Simulation summary

| crystal | symmetry | case | theory | surface energy γ [J m⁻²] |
|---|---|---|---|---|
| GaCsSe2 | C2/c, no. 15 | (100) facet, d_slab = 10.5 Å | DFT-PBEsol | 0.19 |
| Ni3Pd2Co3 | R3m, no. 160 | (11-20) facet, d_slab = 5.1 Å | DFT-PBEsol | 2.29 |